- reaction Rh(CH2CHCHCH2)(Cp)* + O* → Rh(CH2CHCHCH2)* + cyclo[CH(O)CHCHCHCH]* on Rh(111) precovered with 10.2 O per nm², supercell area of 1.57 nm²: rev-vdW-DF2 (remark: the barrier may be too high, as the path starts above the reactants' lowest state; the barrier may be too low, as DFT didn't follow the whole path; DFT didn't follow the whole path) rhodium-carbon distance in the activated complex (bond being broken) 2.36 angstrom, d(C–O) at the transition state for the incipient bond 1.92 angstrom, TS imaginary mode frequency with a frozen slab (absolute value) 385 cm^-1, q<sub>ads</sub>(TS), net Bader charge -0.04 e, ZPE correction to E<sub>a</sub>,fwd -0.06 eV